Simulation summary

1. amorphous In-Ga-Zn oxide (In:Ga:Zn = 2:1:3), In atom (bonded to 5 O; to 6 O without the defect; 2.48 Å from the defect) at an O vacancy holding one H (charge +1; as H on metal; the missing O was bonded to 2 In, 1 Ga and 1 Zn; nearest metals Ga at 1.7 Å, In at 2.2 Å, In at 2.5 Å, Zn at 2.5 Å and Ga at 3.2 Å): r²SCAN (remark: not checked against measurements; a learned potential made the glass; without the cell's charged background, about 0.2 eV higher per unit of positive charge; with the core hole its sign may differ) initial-state In 1s binding-energy shift (relative to its element's mean in the defect-free film) 0.12 eV, initial-state In 1s binding-energy shift (relative to the same atom without the defect) 0.35 eV
2. SiO₂(101) (α-cristobalite, 4.9 single silanols/nm²), reaction Sn-O-H* + ZnEt2 → Sn-O-ZnEt* + C2H6 (next cycle's ligand exchange; following O-H* + SnCl4 → O-SnCl3* + HCl and then O-SnCl3* + H2O → O-SnCl2(OH)* + HCl and then O-SnCl2(OH)* + H2O → O-SnCl(OH)2* + HCl and then O-SnCl(OH)2* + H2O → O-Sn(OH)3* + HCl; the grafted Sn is bonded to one O and one OH of the surface), 1.63 nm² cell: HSE06-D3(BJ)//r²SCAN+rVV10 (remark: the starting surface has a lower form) theoretical gap of the thin slab with its surface states (before the step) 6.18 eV, highest occupied level of the slab (before the step, relative to vacuum) -8.82 eV, lowest unoccupied level of the slab (before the step, relative to vacuum) -2.64 eV, theoretical gap of the thin slab with its surface states (at the transition state) 4.20 eV, theoretical gap of the thin slab with its surface states (after the step, with any gaseous product gone) 4.50 eV, highest occupied level of the slab (after the step, with any gaseous product gone, relative to vacuum) -6.94 eV
3. tungsten diselenide, PKA on the Se sublattice, 2H polytype, bonded to 3 W, 150-atom cell at 0 K, at r2SCAN+rVV10's lattice, kicked about 3° off [0001], 47° from pointing at a bonded neighbour, on a line that passes 0.2 Å from the Se atom 3.3 Å ahead, one trajectory after a recoil of 42.8 eV: r²SCAN molecular dynamics distance of the struck atom from its site (at 697.29 fs) 0.56 Å, distance of the struck atom from its site (at 1044.54 fs) 0.23 Å, distance of the struck atom from its site (at 1557.76 fs) 0.22 Å
4. Hf at the Σ17 (410)[001] symmetric tilt grain boundary in fcc Cu, one solute atom per 0.79 nm²: r²SCAN (remark: this method missed its lab check) segregation energy from a substitutional site in bulk Cu (negative if bound) (most stable site) -1.56 eV
5. rutile-type TiO₂(110) fluorinated to 5.2 terminal F and 5.2 bridging F per square nanometer, etch step *TiF + *O + HF(g) + H2O(g) → *TiF-F + *O-H + H2O(g) (HF splitting its H-F bond over TiF and O, with H2O as the proton's relay), 1.15 nm² cell: RPBE//r²SCAN+rVV10 (remark: not checked against measurements; sensitive to the slab's thickness; the product is barely a minimum; the surface is metastable, as it has a lower form) reaction energy (from the separated reactants to the adsorbed products, before desorption) 0.80 eV
6. the fourth transition state in the aqueous cleavage of the B-O bond of B(OH)2-OSi(OH)3 (a cluster model of borosilicate glass) by HF, 1 further explicit water, etchant at 1 mol/L, associative path; at this point: B-O breaks: B3LYP-D4/C-PCM B-O distance (bond to the leaving group) 1.925 Å, magnitude of the imaginary frequency 187 cm-1
7. 4H-silicon carbide, defect pair of Mg replacing Si and vanadium replacing Si, 4H polytype, charge 0, Cs symmetry, local vibrational mode: the 2nd highest of 3, mostly of atoms other than the defect's Mg, in a phonon gap: HSE06 at r²SCAN's lattice (remark: its lab check passed, but had no case like this) harmonic wavenumber (96-site cell, one k-point) 709 cm-1
8. Ruddlesden-Popper Sr5Ti4O13 with 2 K for Sr and 2 Ta for Ti in 2 formula units, lowest arrangement found, stress-free, space group C2, the ideal Ruddlesden-Popper cell's axes a ≤ b: LDA (remark: not checked against measurements; includes local shifts around the defects) mean polar displacement of Ti along a 0.000 Å, mean polar displacement of Ti along b 0.000 Å, mean polar displacement of Ti along c 0.003 Å
9. a-In–Ga–Zn–O with cation ratio In:Ga:Zn = 2:3:1, O atom (bonded to 2 In, 1 Ga and 1 Zn at 2.02 to 2.37 Å), defect-free, quenched sample 6: LAK on r²SCAN geometries (remark: such values missed their lab check; a learned potential made the glass) quadrupole coupling C_Q of ¹⁷O -0.50 MHz
10. bare α-Al2O3(0001), reaction WCl5 → WCl4* + Cl* (dissociative adsorption), 1.37 nm² cell: r²SCAN+rVV10 (remark: this method missed its lab check on barriers) activation barrier (from the adsorbed state) 0.22 eV, transition-state energy (relative to the separated reactants) -2.93 eV, reverse barrier 0.36 eV
11. amorphous gallium zinc oxide with an atomic Ga:Zn ratio of 2:1, Ga atom (bonded to 4 O; 2.90 Å from the defect) at interstitial H (charge +1; as a hydroxyl; nearest metals Zn at 2.4 Å, Ga at 2.5 Å, Ga at 2.8 Å, Ga at 2.8 Å and Ga at 2.9 Å): LAK on r²SCAN geometries (remark: such values missed their lab check; a learned potential made the glass; includes a lasting rearrangement of the glass) quadrupole coupling C_Q of ⁷¹Ga 16.1 MHz
12. reaction AlH(Cp)* → Al(Cp)* + H* on Al-terminated Ni2Al3(10-11): r²SCAN+rVV10//rev-vdW-DF2 (remark: this method puts whole depositions too far uphill) reaction energy (each species adsorbed separately) 0.00 eV